Computed values

formula & symmetry & system & functional & remark & result \\
\hline
bixbyite In2O3 & No. 206 & zinc replacing indium neighboring fluorine at an interstitial site (Zn_In–F_i), ground-state structure at each charge state q & HSE & the supercell may bias an open shell's anisotropy; not checked against measurements & minimum principal component of the elastic dipole tensor, charge state -1, Fermi level at the valence band maximum (positive for expansion) 1.0 eV; intermediate principal double-force moment of the defect (elastic dipole, positive = expansive), charge -1, Fermi level at the top of the valence band 4.3 eV; largest principal value of the elastic dipole tensor in charge state -1 with the Fermi level at the VBM (positive for lattice expansion) 8.9 eV \\
orthorhombic HfO2 & No. 29 & silicon replacing hafnium neighboring a vacant oxygen site (SiHf–VO), charge -3, spin 1/2, on the O site with 3 Hf at a mean 2.10 Å, about C1 symmetry, nucleus: O with 3 Hf at 2.06 to 2.11 Å, 2.93 Å from the atom with the most spin & PBEsol on HSE06 geometries & the electron may be partly the host's own; the sign means little, as η is near 1 & oxygen-17 quadrupole coupling constant (QCC) 1.48 MHz \\
amorphous indium gallium zinc oxide with an atomic ratio of In:Ga:Zn = 4:1:1 & - & O atom (neighbours In at 2.09 Å (which has 5 O), In at 2.10 Å (5 O), In at 2.13 Å (5 O), In at 2.26 Å (5 O); 2.72 Å from the defect) at an O vacancy (charge 0; the missing O was bonded to 3 In and 2 Zn; nearest metals In at 1.5 Å, In at 2.3 Å, In at 2.4 Å, Zn at 2.4 Å and Zn at 2.5 Å) & HSE06 on r2SCAN geometries & such values missed their lab check; a learned potential made the glass & electric quadrupole coupling constant C_Q of the O-17 nucleus 2.95 MHz; electric-field-gradient (EFG) asymmetry η 0.20 \\
gas-phase protonolysis of the Cp ligand of Rh(cod)Cp by PH3, forming Rh(PH2)(cod) and CpH & - & cod: 1,5-cyclooctadiene & PBE0-D3(BJ)//ωB97X-D3(BJ) & the same calculation in ωB97M-V missed its lab check on transition metals' reaction enthalpies & Δ_rH(298 K) 140.7 kJ mol⁻¹ \\
lone Fe ad-atom on Ir(111) & - & - & transition-state theory on r2SCAN+rVV10 & this method missed its lab check on barriers & adatom hop rate per path along the easy diffusion direction at 25 °C 1.7e+08 s⁻¹; adatom hop rate per path along the easy diffusion direction at 100 °C 1.2e+09 s⁻¹; adatom hop rate per path along the easy diffusion direction at 250 °C 1.1e+10 s⁻¹; adatom hop rate per path along the easy diffusion direction at 400 °C 4e+10 s⁻¹ \\
fully CH3-functionalized Si(111), one CH3 per top-layer atom & - & F atom (bonded to Si of the surface) of reacted F2 (split into CH3F (with CH3 from the slab, with no bond to the surface) and F (on Si)), surface concentration Γ = 0.87 nm⁻² & r2SCAN ΔSCF on r2SCAN+rVV10 geometries & not checked against measurements; other products may be lower & F 1s binding energy minus that of F bonded to F in gaseous F2 -7.27 eV; ΔBE_initial(F 1s) vs F bonded to F in gas-phase F2 -3.87 eV; final-state contribution to the F 1s core-level shift relative to F bonded to F in gas-phase F2 -3.40 eV \\
cubic Zn4SeS3 & No. 215 & strontium replacing zinc (SrZn), ordered phase of the alloy & r²SCAN & - & QTAIM charge of the Sr atom with the defect in the 0 charge state 1.50 e \\
wurtzite BeO & No. 186 & hydrogen at an interstitial site neighboring hydrogen at an interstitial site (H_i–H_i), 0 charge state, C_3v configuration & PBEsol at r2SCAN's lattice & - & length of the defect's H-H bond 0.730 Å \\
amorphous indium gallium oxide with an atomic In:Ga ratio of 1:1 & - & O atom (bonded to 2 In and 1 Ga; 3.12 Å from the defect) at an O vacancy (charge 0; the missing O was bonded to 1 In and 2 Ga; nearest metals Ga at 1.5 Å, In at 1.6 Å, Ga at 2.6 Å, Ga at 3.3 Å and In at 3.4 Å) & r²SCAN & such values missed their lab check; a learned potential made the glass & electric quadrupole coupling constant C_Q of the O-17 nucleus 4.95 MHz; electric-field-gradient (EFG) asymmetry η 0.32 \\
amorphous HfO2/monolayer MoS2 stack & - & S atom (bonded to 3 Hf at 2.48 to 3.02 Å; 0.6 Å from the defect's centre; 0.5 Å into the amorphous HfO2 from the interface) at an O vacancy (charge 0; 1.1 Å into the amorphous HfO2 from the interface) in a stack & HSE06 on HSE06+D3(BJ) geometries & one small model of the interface; includes a wider rearrangement of the stack; atoms move off their sites & IAO atomic charge of sulfur in the electronic ground state -0.66 e \\
β-Ga2O3 & - & fluorine replacing oxygen neighboring iron replacing gallium (FO–FeGa), charge 0, spin 2, on the O site with 3 Ga at a mean 1.91 Å and the Ga site with 6 O at a mean 2.00 Å, about C1 symmetry, nucleus: F with 2 Ga at 1.90 to 2.13 Å and 1 Fe at 2.26 Å, part of the defect, 2.26 Å from the atom with the most spin & HSE & in a test radical the isotropic part was over 25% off the all-electron value & principal value of A(¹⁹F) with the smallest magnitude 46.6 MHz; principal value of A(¹⁹F) with the second-largest magnitude 50.9 MHz; ¹⁹F hyperfine A-tensor eigenvalue with the largest absolute value 86.7 MHz; core spin-polarization component of the ¹⁹F isotropic HFCC -5.13 MHz \\
monoclinic ZrO2 & No. 14 & calcium replacing zirconium neighboring silicon replacing zirconium (CaZr–SiZr), charge -1, spin 1/2, about C1 symmetry, nucleus: O with 3 Zr at 2.03 to 2.14 Å, 2.73 Å from the atom with the most spin & DD-PBE0 on HSE06 geometries & this charge is never the stable one & isotropic ¹⁷O HFCC -5.78 MHz; ¹⁷O anisotropic hfi parameter (A∥ − a)/2 -4.95 MHz; oxygen-17 quadrupole coupling constant (QCC) -0.49 MHz; ∫(ρ↑ − ρ↓) dV over the atom's Voronoi cell 0.028 electrons \\
ZrO2:La,H (P21/c monoclinic) with 6.25% cation-site La and 3.12% anion-site H & - & fully relaxed, single Zr30La2O62H2 SQS & r²SCAN & not checked against measurements & relative energy with respect to the ferroelectric Pca2_1 phase -22.8 meV per formula unit \\
β-Si3N4(0001) slab covered with 6.0 Cl/nm² and 6.0 NH/nm² & - & etch step (*N)2SiCl2 + HF(g) → (*N)SiCl2F + *NH (HF breaking the Si-N back bond; once the site has reacted with 1 HCl; the site also has a dative bond to *NH2), supercell cross-section 1.50 nm² & r2SCAN+rVV10 & not checked against measurements; other bonds change too & reaction energy at the most favourable site found (product relative to separated reactants) -2.27 eV \\
gaseous Mo(PH2)Cl3 & - & - & PBE0-D3(BJ)//ωB97X-D3(BJ) & the singlet is spin-contaminated, so the true gap may be twice this & singlet–triplet gap (E_S − E_T) 34.9 kJ mol⁻¹ \\
the reaction POF3* → PF3* + O* on Rh(100) & - & - & rev-vdW-DF2 & not checked against measurements & Δ_rE for separately adsorbed species -0.44 eV \\